Relaxed structures from a DFT study of an adlayer of cod on Al/Cu-terminated θ-CuAl2(101)

They can include metastable forms and reference structures, such as a clean host or a free molecule. Learned potentials proposed many of the starting structures, and made any amorphous part.

A slab (Al48C24Cu24H36), relaxed in rev-vdW-DF2 with the first 30 atoms held:
132
Lattice="12.0884 0 0 -3.0221 11.6434 0 0 0 25" pbc="T T F"
Al 3.979 2.763 6
Al 10.023 2.763 6
Al 0.957 6.644 6
Al 7.001 6.644 6
Al -2.065 10.525 6
Al 3.979 10.525 6
Cu 0 1.254 6.348
Cu 6.044 1.254 6.348
Cu 3.022 5.135 6.348
Cu 9.066 5.135 6.348
Cu 0 9.016 6.348
Cu 6.044 9.016 6.348
Al 0.957 3.626 6.696
Al 7.001 3.626 6.696
Al 3.979 7.507 6.696
Al 10.023 7.507 6.696
Al 0.957 11.388 6.696
Al 7.001 11.388 6.696
Al 2.065 1.235 7.896
Al 8.11 1.235 7.896
Al -0.957 5.116 7.896
Al 5.088 5.116 7.896
Al 2.065 8.997 7.896
Al 8.11 8.997 7.896
Cu 3.022 3.607 8.244
Cu 9.066 3.607 8.244
Cu 0 7.488 8.244
Cu 6.044 7.488 8.244
Cu 3.022 11.369 8.244
Cu 9.066 11.369 8.244
Al 5.051 2.068 8.579
Al 11.141 2.093 8.607
Al 8.074 5.949 8.578
Al 2.075 5.975 8.607
Al -0.993 9.83 8.579
Al 5.097 9.856 8.607
Al 0.988 3.598 9.745
Al 4.01 7.479 9.745
Al 7.032 11.36 9.745
Al 6.999 3.563 9.77
Al 10.021 7.444 9.77
Al 0.955 11.325 9.77
Cu 9.052 2.034 10.104
Cu -0.014 5.915 10.104
Cu 3.008 9.796 10.104
Cu 2.982 2.028 10.19
Cu 6.004 5.91 10.19
Cu 9.026 9.791 10.19
Al 0.978 0.468 10.545
Al 7.027 0.451 10.462
Al 4 4.349 10.545
Al 10.049 4.332 10.462
Al 0.983 8.213 10.462
Al 7.022 8.23 10.545
Al 5.091 1.977 11.519
Al 8.114 5.858 11.519
Al -0.953 9.739 11.519
Al 11.036 1.985 11.698
Al 1.969 5.866 11.698
Al 4.991 9.748 11.698
Cu 9.039 0.413 11.986
Cu -0.027 4.294 11.986
Cu 2.995 8.175 11.986
Cu 3.135 0.396 12.14
Cu 6.158 4.278 12.141
Cu 9.179 8.159 12.141
Al 7.724 2.42 12.309
Al 1.654 2.579 12.282
Al -1.341 6.302 12.309
Al 4.675 6.46 12.282
Al 1.68 10.183 12.309
Al 7.698 10.342 12.282
C 3.019 0.927 14.167
C 2.317 2.249 14.19
C 6.047 4.812 14.166
C 5.338 6.131 14.19
C 9.063 8.691 14.167
C 8.359 10.012 14.19
H 5.144 1.417 14.312
H 3.047 3.081 14.292
H 8.169 5.316 14.309
H 6.064 6.966 14.293
H -0.901 9.184 14.313
H 9.087 10.845 14.293
H 2.342 0.124 14.5
H 5.375 4.005 14.502
H 8.387 7.887 14.501
H 7.76 3.685 14.842
H -1.319 7.556 14.846
H 1.702 11.433 14.845
C 4.375 0.841 14.862
H 0.594 3.349 14.902
C 7.404 4.733 14.86
H 3.609 7.22 14.904
C -1.669 8.606 14.863
H 6.633 11.108 14.902
H 0.432 1.596 15.047
H 3.457 5.466 15.047
H 6.475 9.355 15.046
C 1.149 2.43 15.169
C 4.169 6.304 15.169
C 7.19 10.191 15.169
C 4.362 1.362 16.323
H 4.245 2.457 16.299
C 7.39 5.254 16.321
H 7.265 6.349 16.297
C -1.683 9.129 16.324
H -1.803 10.224 16.299
C 1.565 2.534 16.658
H 2.342 3.314 16.74
C 4.585 6.409 16.659
H 5.358 7.194 16.741
C 7.605 10.296 16.659
H 8.381 11.077 16.74
H 5.353 1.161 16.765
H 8.382 5.059 16.762
H -0.692 8.93 16.766
C 3.277 0.738 17.143
C 6.309 4.623 17.141
C 9.321 8.503 17.143
H 0.694 2.902 17.226
H 3.712 6.77 17.227
H 6.734 10.662 17.226
C 2.042 1.244 17.267
C 5.07 5.121 17.266
C 8.084 9.007 17.267
H 6.536 3.657 17.605
H 9.543 7.536 17.609
H 0.475 11.414 17.608
H 1.302 0.674 17.84
H 4.335 4.547 17.84
H 7.346 8.436 17.841

A slab (Al48C24Cu24H36), relaxed in rev-vdW-DF2 with the first 30 atoms held:
132
Lattice="12.0884 0 0 -3.0221 11.6434 0 0 0 25" pbc="T T F"
Al 3.979 2.763 6
Al 10.023 2.763 6
Al 0.957 6.644 6
Al 7.001 6.644 6
Al -2.065 10.525 6
Al 3.979 10.525 6
Cu 0 1.254 6.348
Cu 6.044 1.254 6.348
Cu 3.022 5.135 6.348
Cu 9.066 5.135 6.348
Cu 0 9.016 6.348
Cu 6.044 9.016 6.348
Al 0.957 3.626 6.696
Al 7.001 3.626 6.696
Al 3.979 7.507 6.696
Al 10.023 7.507 6.696
Al 0.957 11.388 6.696
Al 7.001 11.388 6.696
Al 2.065 1.235 7.896
Al 8.11 1.235 7.896
Al -0.957 5.116 7.896
Al 5.088 5.116 7.896
Al 2.065 8.997 7.896
Al 8.11 8.997 7.896
Cu 3.022 3.607 8.244
Cu 9.066 3.607 8.244
Cu 0 7.488 8.244
Cu 6.044 7.488 8.244
Cu 3.022 11.369 8.244
Cu 9.066 11.369 8.244
Al 5.035 2.066 8.584
Al 11.105 2.074 8.623
Al 8.057 5.942 8.577
Al 2.078 5.987 8.631
Al -0.972 9.86 8.584
Al 5.059 9.851 8.583
Al 7.006 3.537 9.69
Al 0.95 3.588 9.731
Al 9.992 7.46 9.695
Al 6.99 11.336 9.732
Al 4.027 7.506 9.78
Al 0.996 11.352 9.758
Cu 9.014 2.019 10.148
Cu -0.058 5.937 10.112
Cu 6.013 5.92 10.149
Cu 9.023 9.807 10.11
Cu 2.996 2.041 10.217
Cu 3.044 9.819 10.198
Al 0.865 8.288 10.416
Al 0.907 0.545 10.535
Al 4.01 4.299 10.531
Al 9.992 4.38 10.481
Al 6.868 8.343 10.533
Al 6.888 0.477 10.675
Al 8.064 5.875 11.607
Al 11.084 2.05 11.723
Al 1.94 5.846 11.653
Al -1.1 9.689 11.661
Cu 6.099 4.261 11.941
Cu 2.831 8.091 11.915
Cu 2.961 0.296 11.974
Cu 9.069 0.427 12.029
Al 4.934 2 12.012
Cu -0.086 4.352 11.988
Cu 8.989 8.183 11.976
Al 4.974 9.708 12.066
Al 7.739 2.544 12.327
Al 1.949 3.061 12.313
Al 4.727 6.44 12.256
Al -1.358 6.497 12.305
Al 1.532 10.132 12.315
Al 7.782 10.391 12.268
C 3.945 1.694 13.838
H 3.316 0.759 13.858
H 6.358 7.4 13.908
C 4.684 8.793 13.933
C 5.251 7.364 13.991
C 2.972 2.852 14.056
H 3.531 3.807 14.131
H 3.587 8.723 14.086
H 0.882 1.077 14.467
H 5.621 0.554 14.595
H 9.968 4.333 14.554
H 8.816 7.824 14.742
H 2.763 6.398 14.754
H 4.73 10.758 14.844
C 5.021 1.435 14.9
H 5.725 2.289 14.935
H 8.12 6.026 14.87
H 6.286 9.928 14.879
H 5.117 5.443 14.992
C 5.198 9.767 15.005
H 1.198 3.513 15.106
H -2.235 9.192 15.055
C 4.879 6.5 15.222
C 1.996 2.761 15.253
C 1.318 1.401 15.44
H -0.132 5.604 15.44
C -1.271 7.34 15.424
H -0.327 7.9 15.407
C 9.58 8.197 15.442
C 9.885 4.924 15.492
C -1.157 5.998 15.45
H 7.794 4.453 15.563
C 3.407 6.563 15.647
C 8.421 5.352 15.686
C 2.108 0.245 15.995
H 0.434 1.534 16.093
H 5.521 6.744 16.084
H -1.52 10.981 16.103
H 2.494 3.052 16.194
C 4.474 1.187 16.33
H 10.164 4.213 16.292
H 3.192 5.692 16.297
C 3.39 0.143 16.383
C 2.893 7.785 16.361
C 4.937 9.33 16.472
H 1.832 7.702 16.633
H 4.127 2.142 16.749
H 5.636 8.525 16.736
C 3.512 8.918 16.731
H 0.684 10.8 16.742
C 8.961 8.385 16.836
H 8.174 9.162 16.766
H 5.316 0.864 16.964
C 8.145 5.942 17.047
H 5.19 10.18 17.128
H 2.894 9.659 17.25
C 8.378 7.178 17.511
H 9.723 8.819 17.512
H 7.717 5.235 17.767
H 8.1 7.361 18.556

A slab (Al48C24Cu24H36), relaxed in rev-vdW-DF2 with the first 30 atoms held:
132
Lattice="12.0884 0 0 -3.0221 11.6434 0 0 0 25" pbc="T T F"
Al 3.979 2.763 6
Al 10.023 2.763 6
Al 0.957 6.644 6
Al 7.001 6.644 6
Al -2.065 10.525 6
Al 3.979 10.525 6
Cu 0 1.254 6.348
Cu 6.044 1.254 6.348
Cu 3.022 5.135 6.348
Cu 9.066 5.135 6.348
Cu 0 9.016 6.348
Cu 6.044 9.016 6.348
Al 0.957 3.626 6.696
Al 7.001 3.626 6.696
Al 3.979 7.507 6.696
Al 10.023 7.507 6.696
Al 0.957 11.388 6.696
Al 7.001 11.388 6.696
Al 2.065 1.235 7.896
Al 8.11 1.235 7.896
Al -0.957 5.116 7.896
Al 5.088 5.116 7.896
Al 2.065 8.997 7.896
Al 8.11 8.997 7.896
Cu 3.022 3.607 8.244
Cu 9.066 3.607 8.244
Cu 0 7.488 8.244
Cu 6.044 7.488 8.244
Cu 3.022 11.369 8.244
Cu 9.066 11.369 8.244
Al 5.057 2.072 8.584
Al 11.126 2.094 8.606
Al 2.058 5.975 8.583
Al 8.082 5.971 8.573
Al -0.997 9.815 8.607
Al 5.069 9.846 8.592
Al 6.996 3.574 9.689
Al 10.012 7.428 9.741
Al 0.97 11.301 9.666
Al 0.949 3.632 9.775
Al 4.02 7.463 9.751
Al 7.005 11.335 9.779
Cu 2.978 2.046 10.123
Cu -0.027 5.933 10.15
Cu 6.027 5.922 10.107
Cu 9.004 9.758 10.131
Cu 9.041 2.036 10.161
Cu 3.038 9.803 10.193
Al 0.933 0.423 10.475
Al 3.958 4.362 10.459
Al 10.066 4.399 10.519
Al 0.957 8.306 10.543
Al 7.124 0.431 10.556
Al 6.843 8.284 10.585
Al 5.078 1.998 11.542
Al 11.116 2.056 11.55
Al 2.02 5.857 11.575
Al 8.037 5.877 11.629
Al -1.029 9.719 11.699
Cu 2.998 0.337 11.861
Cu 6.031 4.267 11.921
Cu 3.069 8.06 11.966
Cu 9.028 8.157 12.031
Al 4.967 9.805 12.016
Cu 9.199 0.49 12.164
Al 1.656 2.482 12.192
Cu 0.064 4.397 12.205
Al 2.078 10.886 12.246
Al 8.027 2.921 12.252
Al -1.329 6.495 12.31
Al 7.719 10.235 12.294
Al 4.656 6.217 12.357
H 3.312 8.493 13.782
C 3.932 9.441 13.81
C 1.07 4.11 14.097
C 2.908 10.553 14.053
C 8.964 1.097 14.16
C 8.393 2.484 14.206
C 1.778 2.759 14.158
H 1.829 4.908 14.168
H 0.853 8.682 14.169
H 3.416 11.511 14.264
H 8.188 0.363 14.413
H 3.659 1.752 14.482
H 9.171 3.23 14.463
H 3.79 3.512 14.463
H 11.077 1.417 14.586
H 1.105 1.987 14.577
H 5.575 8.262 14.583
H 6.344 2 14.751
C 3.155 2.678 14.819
H 6.722 3.718 14.816
H -0.953 3.786 14.845
C 4.957 9.124 14.907
H 7.487 11.422 14.899
C 10.222 0.843 14.984
C 7.131 2.717 15.049
H 5.655 9.969 15.039
H 1.026 11.065 14.997
C -0.042 4.341 15.125
H -0.327 5.409 15.116
C 1.216 8.942 15.19
C 1.843 10.336 15.154
H 1.478 6.834 15.656
C 2.03 7.78 15.692
H 0.291 8.983 15.796
C 3.282 7.705 16.173
H 2.254 10.578 16.15
C 4.318 8.79 16.279
C 3.136 2.667 16.366
C 10.042 1.212 16.483
H 3.621 6.702 16.456
H 10.009 2.31 16.569
C 7.346 2.624 16.58
H 0.435 2.807 16.581
C 0.336 3.904 16.57
H 2.414 1.895 16.692
H 4.125 2.332 16.72
H 3.902 9.711 16.708
H 8.174 3.302 16.852
H 10.937 0.875 17.033
C 2.812 3.994 16.993
H 5.118 8.464 16.964
C 8.802 0.618 17.075
C 7.61 1.234 17.09
H 6.444 3.025 17.072
C 1.589 4.533 17.095
H -0.516 4.153 17.225
H 3.662 4.562 17.385
H 6.746 0.69 17.488
H 5.849 11.237 17.456
H 1.491 5.517 17.564

A slab (Al48C24Cu24H36), relaxed in rev-vdW-DF2 with the first 30 atoms held:
132
Lattice="12.0884 0 0 -3.0221 11.6434 0 0 0 25" pbc="T T F"
Al 3.979 2.763 6
Al 10.023 2.763 6
Al 0.957 6.644 6
Al 7.001 6.644 6
Al -2.065 10.525 6
Al 3.979 10.525 6
Cu 0 1.254 6.348
Cu 6.044 1.254 6.348
Cu 3.022 5.135 6.348
Cu 9.066 5.135 6.348
Cu 0 9.016 6.348
Cu 6.044 9.016 6.348
Al 0.957 3.626 6.696
Al 7.001 3.626 6.696
Al 3.979 7.507 6.696
Al 10.023 7.507 6.696
Al 0.957 11.388 6.696
Al 7.001 11.388 6.696
Al 2.065 1.235 7.896
Al 8.11 1.235 7.896
Al -0.957 5.116 7.896
Al 5.088 5.116 7.896
Al 2.065 8.997 7.896
Al 8.11 8.997 7.896
Cu 3.022 3.607 8.244
Cu 9.066 3.607 8.244
Cu 0 7.488 8.244
Cu 6.044 7.488 8.244
Cu 3.022 11.369 8.244
Cu 9.066 11.369 8.244
Al 5.032 2.074 8.559
Al 11.07 2.07 8.565
Al 8.047 5.942 8.576
Al 2.021 5.954 8.606
Al -0.973 9.858 8.628
Al 5.082 9.864 8.632
Al 0.909 3.583 9.683
Al 7.008 3.572 9.658
Al 3.997 7.449 9.68
Al 10.009 7.424 9.688
Al 0.958 11.393 9.794
Al 7.023 11.388 9.764
Cu -0.098 5.889 10.136
Cu 2.967 9.806 10.144
Cu 2.978 2.048 10.153
Cu 9.053 2.051 10.181
Cu 6.005 5.887 10.204
Cu 9.015 9.817 10.15
Al 0.732 0.633 10.501
Al 6.74 0.612 10.466
Al 3.854 4.375 10.517
Al 7.036 8.133 10.522
Al 0.926 8.198 10.473
Al 9.81 4.384 10.681
Al 4.97 9.608 11.64
Al -1.046 9.735 11.614
Al 1.908 5.838 11.744
Cu 8.744 0.308 11.867
Cu 5.884 4.092 11.853
Cu 2.966 8.087 11.899
Cu 9.105 8.153 11.928
Cu 2.713 0.431 11.989
Al 4.826 1.864 12.034
Cu -0.123 4.31 12.014
Al 10.943 1.966 12.058
Al 7.878 5.872 12.072
Al 7.647 2.543 12.246
Al 1.671 2.749 12.206
Al 1.601 10.233 12.231
Al 7.644 10.296 12.235
Al -1.365 6.43 12.332
Al 4.734 6.505 12.325
C 4.356 0.877 13.834
H 3.197 11.383 13.808
H 3.268 0.61 13.93
C 10.627 1.048 13.892
H -2.852 11.247 13.941
C 2.111 11.197 13.942
H 9.523 1.005 14.01
C 7.138 6.074 13.994
C 8.126 11.247 13.978
H 5.408 4.812 14.119
C 5.618 5.904 14.068
H 7.378 7.136 14.205
H 8.734 4.601 14.42
H 5.581 10.352 14.642
H 3.95 2.828 14.675
H -0.047 9.597 14.699
H 10.722 3.025 14.768
C 4.562 1.938 14.93
H 0.139 2.117 14.911
H 5.614 2.28 14.931
C 11.128 2.015 14.976
C 7.955 5.179 14.961
H 2.424 9.375 15.048
H 7.887 9.352 15.025
H 3.824 6.303 15.204
H 4.958 7.656 15.188
C 1.916 10.343 15.211
C 7.67 10.422 15.206
C 4.899 6.555 15.262
H 7.298 4.407 15.396
H 9.475 6.568 15.569
C 0.459 10.044 15.583
C 6.183 10.536 15.56
C 8.686 5.962 16.057
H 8.273 10.678 16.094
H 2.433 10.794 16.074
C -0.429 11.146 16.101
C 8.678 0.148 16.205
H 5.921 9.692 16.226
H -1.471 10.825 16.222
H 0.446 9.232 16.336
H 7.597 0.103 16.393
C 4.185 1.49 16.372
C 10.751 1.634 16.434
C 2.867 0.769 16.456
C 9.3 1.272 16.599
H 5.714 5.045 16.605
C 5.441 6.111 16.649
H 9.243 5.252 16.701
H 11.404 0.819 16.774
H 4.998 0.874 16.778
H 2.02 1.368 16.808
C 7.891 6.893 16.928
H 4.145 2.393 17.003
H 8.666 2.043 17.051
H 10.984 2.497 17.081
C 6.573 6.958 17.17
H 4.614 6.181 17.374
H 8.507 7.644 17.437
H 6.254 7.765 17.839

A slab (Al48C32Cu24H48), relaxed in rev-vdW-DF2 with the first 30 atoms held:
152
Lattice="12.0884 0 0 -3.0221 11.6434 0 0 0 25" pbc="T T F"
Al 3.979 2.763 6
Al 10.023 2.763 6
Al 0.957 6.644 6
Al 7.001 6.644 6
Al -2.065 10.525 6
Al 3.979 10.525 6
Cu 0 1.254 6.348
Cu 6.044 1.254 6.348
Cu 3.022 5.135 6.348
Cu 9.066 5.135 6.348
Cu 0 9.016 6.348
Cu 6.044 9.016 6.348
Al 0.957 3.626 6.696
Al 7.001 3.626 6.696
Al 3.979 7.507 6.696
Al 10.023 7.507 6.696
Al 0.957 11.388 6.696
Al 7.001 11.388 6.696
Al 2.065 1.235 7.896
Al 8.11 1.235 7.896
Al -0.957 5.116 7.896
Al 5.088 5.116 7.896
Al 2.065 8.997 7.896
Al 8.11 8.997 7.896
Cu 3.022 3.607 8.244
Cu 9.066 3.607 8.244
Cu 0 7.488 8.244
Cu 6.044 7.488 8.244
Cu 3.022 11.369 8.244
Cu 9.066 11.369 8.244
Al 5.086 2.1 8.628
Al 11.131 2.1 8.627
Al 2.022 5.955 8.567
Al 8.067 5.955 8.567
Al -1.009 9.821 8.579
Al 5.035 9.821 8.579
Al 3.954 7.475 9.71
Al 9.998 7.475 9.71
Al 0.944 11.312 9.661
Al 6.988 11.313 9.659
Al 0.978 3.618 9.795
Al 7.022 3.618 9.793
Cu 2.982 2.043 10.125
Cu 9.027 2.044 10.125
Cu -0.019 5.924 10.154
Cu 6.026 5.924 10.154
Cu 2.97 9.783 10.172
Cu 9.015 9.783 10.172
Al 0.957 0.456 10.47
Al 7 0.456 10.469
Al 3.775 4.451 10.502
Al 9.82 4.451 10.503
Al 1.028 8.163 10.607
Al 7.072 8.162 10.608
Al 4.996 1.963 11.607
Al 11.042 1.964 11.605
Al -0.933 9.725 11.555
Al 5.111 9.725 11.553
Cu 3.017 0.351 11.891
Cu 9.06 0.352 11.888
Cu -0.227 4.27 11.968
Cu 5.816 4.269 11.966
Al 1.874 5.818 11.992
Al 7.918 5.816 11.996
Al 7.715 2.485 12.247
Al -1.462 6.443 12.152
Al 4.582 6.44 12.152
Cu 3.035 8.269 12.18
Cu 9.077 8.269 12.183
Al 1.673 2.483 12.251
Al 2.053 10.748 12.306
Al 8.094 10.746 12.302
H 0.226 4.523 13.836
H 6.273 4.527 13.844
C 1.316 4.819 13.777
C 7.364 4.815 13.783
C 2.112 3.516 13.949
H 3.201 3.714 13.857
H 9.243 3.702 13.864
C 8.154 3.508 13.951
C 2.988 8.976 14.159
C 9.026 8.982 14.161
C 2.63 10.433 14.233
C 8.665 10.439 14.231
H -0.89 8.947 14.347
H 5.16 8.931 14.347
H -2.522 11.073 14.352
H 3.531 11.066 14.355
H 2.127 8.374 14.483
H 8.168 8.378 14.487
H 5.972 1.924 14.636
H 0.815 6.765 14.553
H 6.871 6.76 14.569
H -0.041 1.893 14.653
H -1.688 7.45 14.827
H 4.356 7.436 14.82
C 1.426 5.896 14.869
C 7.487 5.891 14.875
H 8.529 6.25 14.926
H 2.468 6.253 14.933
C 4.268 8.539 14.871
C -1.78 8.552 14.874
H 4.239 0.234 15.006
H 10.274 0.241 14.998
H 0.632 10.218 15.035
H 6.666 10.224 15.031
H 2.408 1.75 15.149
H 8.423 1.725 15.133
C 1.868 2.712 15.239
C 7.899 2.695 15.233
C 1.527 10.837 15.218
C 7.561 10.845 15.214
C 0.403 2.386 15.545
C 6.429 2.39 15.537
C -0.549 3.465 15.984
C 5.5 3.477 16.003
H 4.463 3.132 16.091
H 10.506 3.106 16.058
H 2.321 3.215 16.11
H 8.36 3.18 16.11
H 0.379 1.603 16.326
H 6.391 1.591 16.302
C -0.338 4.746 16.328
C 0.963 5.496 16.3
C 7.043 5.487 16.309
C 5.734 4.752 16.353
C -1.696 9.009 16.353
C 4.353 8.988 16.352
H -1.57 10.105 16.374
H 4.485 10.083 16.38
H -1.222 5.325 16.623
H 4.863 5.34 16.669
C 1.896 10.744 16.722
C 7.928 10.756 16.718
H 1.76 4.917 16.789
H 7.841 4.898 16.782
H 5.263 8.543 16.788
H -0.784 8.572 16.79
H 0.862 6.425 16.884
H 6.962 6.414 16.901
H 2.829 11.311 16.883
H 8.858 11.328 16.88
C 3.142 8.587 17.134
C 9.184 8.606 17.137
C 2.048 9.35 17.265
C 8.086 9.364 17.266
H 1.112 11.27 17.294
H 7.14 11.28 17.287
H 3.139 7.579 17.564
H 9.186 7.6 17.572
H 1.193 8.943 17.815
H 7.233 8.955 17.818

A slab (Al48C32Cu24H48), relaxed in rev-vdW-DF2 with the first 30 atoms held:
152
Lattice="12.0884 0 0 -3.0221 11.6434 0 0 0 25" pbc="T T F"
Al 3.979 2.763 6
Al 10.023 2.763 6
Al 0.957 6.644 6
Al 7.001 6.644 6
Al -2.065 10.525 6
Al 3.979 10.525 6
Cu 0 1.254 6.348
Cu 6.044 1.254 6.348
Cu 3.022 5.135 6.348
Cu 9.066 5.135 6.348
Cu 0 9.016 6.348
Cu 6.044 9.016 6.348
Al 0.957 3.626 6.696
Al 7.001 3.626 6.696
Al 3.979 7.507 6.696
Al 10.023 7.507 6.696
Al 0.957 11.388 6.696
Al 7.001 11.388 6.696
Al 2.065 1.235 7.896
Al 8.11 1.235 7.896
Al -0.957 5.116 7.896
Al 5.088 5.116 7.896
Al 2.065 8.997 7.896
Al 8.11 8.997 7.896
Cu 3.022 3.607 8.244
Cu 9.066 3.607 8.244
Cu 0 7.488 8.244
Cu 6.044 7.488 8.244
Cu 3.022 11.369 8.244
Cu 9.066 11.369 8.244
Al 1.998 5.946 8.55
Al 5.084 2.104 8.625
Al 11.128 2.105 8.624
Al 8.043 5.946 8.55
Al -1.004 9.835 8.587
Al 5.04 9.835 8.586
Al 3.959 7.453 9.647
Al 10.007 7.451 9.651
Al 0.97 11.313 9.67
Al 7.015 11.312 9.668
Al 0.966 3.634 9.777
Al 7.008 3.633 9.782
Cu 2.957 2.067 10.123
Cu 9 2.065 10.12
Cu -0.031 5.92 10.163
Cu 6.01 5.917 10.16
Cu 2.976 9.762 10.212
Cu 9.02 9.761 10.212
Al 0.943 0.37 10.531
Al 6.984 0.372 10.53
Al 3.717 4.503 10.473
Al 9.753 4.504 10.467
Al 0.676 8.269 10.598
Al 6.721 8.264 10.602
Al 4.98 1.915 11.592
Al 11.022 1.904 11.59
Cu 3.007 0.364 11.821
Cu 9.049 0.359 11.817
Cu -0.338 4.232 11.903
Cu 5.711 4.243 11.922
Cu 2.818 8.03 11.879
Cu 8.868 8.03 11.881
Al 1.815 5.748 12.096
Al 7.852 5.756 12.081
Al 1.578 2.496 12.225
Al 7.63 2.49 12.224
Al -1.436 6.474 12.21
Al 4.615 6.492 12.204
Al -1.224 9.667 12.181
Al 4.819 9.667 12.182
Al 1.545 10.19 12.336
Al 7.59 10.189 12.336
H 9.281 3.486 13.843
H 3.225 3.427 13.886
C 1.54 4.808 13.934
C 7.544 4.801 13.909
C 2.118 3.384 13.976
C 8.179 3.402 13.959
H 6.446 4.667 14.045
H 0.442 4.723 14.083
C -0.645 9.748 14.193
C 5.398 9.764 14.193
C 0.88 9.865 14.273
C 6.924 9.863 14.272
H -1.082 10.727 14.476
H 4.973 10.751 14.47
H 1.319 8.896 14.576
H 7.354 8.889 14.57
H 5.8 2.198 14.731
H -0.348 2.36 14.733
H -0.966 7.647 14.658
H 5.042 7.671 14.665
H 4.037 0.316 14.819
H 10.116 0.311 14.822
H 1.588 6.773 14.835
H 7.487 6.769 14.802
H 3.134 5.922 14.915
H 9.063 5.983 14.929
H 2.01 1.471 14.999
H 8.209 1.507 15.011
C 2.041 5.778 15.015
C 7.975 5.795 15.001
H 3.663 8.726 14.955
H 9.725 8.679 14.951
H 2.542 11.086 14.959
H 8.607 11.056 14.959
C -1.263 8.643 15.05
C 4.763 8.672 15.055
C 1.453 10.996 15.141
C 7.516 10.984 15.142
C 1.756 2.526 15.21
C 7.88 2.544 15.207
C 6.405 2.481 15.62
C 0.281 2.564 15.627
H 2.387 2.794 16.076
H 8.49 2.872 16.066
H 6.277 1.627 16.314
H 0.088 1.702 16.294
C 5.744 3.673 16.259
C -0.276 3.784 16.311
H 4.677 3.506 16.459
H 10.743 3.684 16.546
C 1.732 5.366 16.481
C 7.641 5.38 16.462
C 6.239 4.863 16.638
C -0.878 8.679 16.553
C 5.147 8.705 16.558
C 0.307 4.93 16.697
H 0.178 8.374 16.65
H 6.198 8.384 16.657
C 1.257 10.833 16.669
C 7.319 10.821 16.67
H 2.437 4.581 16.789
H 8.38 4.642 16.804
H 1.652 9.842 16.956
H 7.694 9.822 16.954
H 5.527 5.561 17.092
H 1.947 6.233 17.129
H 7.783 6.266 17.104
H -1.48 7.919 17.081
H 4.533 7.957 17.089
H -0.342 5.662 17.191
C -1.084 10.032 17.158
C 4.963 10.063 17.159
C -0.152 10.995 17.166
C 5.912 11.01 17.166
H 1.898 11.578 17.17
H 7.975 11.552 17.173
H -2.08 10.259 17.548
H 3.97 10.309 17.548
H 2.603 0.336 17.567
H 8.686 0.356 17.565
